DFT results

Crystal; Space group; Method; Result; lab value
orthorhombic ordered PbS0.25Se0.75; No. 25; rev-vdW-DF2; "density ρ 7.952 g cm⁻³; mean NN distance 3.028 Å; a-axis lattice constant 4.319 Å; cell parameter along the b axis 12.27 Å; unit cell dimension c 4.325 Å; average of the 3 shortest interatomic distances from the Pb site 3.037 Å"; -
BC8 Ge; -; GGA-PBE; "density ρ 5.475 g cm⁻³; mean NN distance 2.477 Å; a-axis lattice constant 7.064 Å; minimum Ge–neighbor distance d_min 2.477 Å"; density 5846 kg/m³ (δ, cubic, metastable, decompressed from high pressure), a = 6.932 Å (BC8, 298 K, metastable, recovered from high pressure, powder X-ray diffraction)